When the hexagonal Li2Pt(30-31) surface (P6/mmm) is calculated with r2SCAN meta-GGA, the work function is 2.93 eV.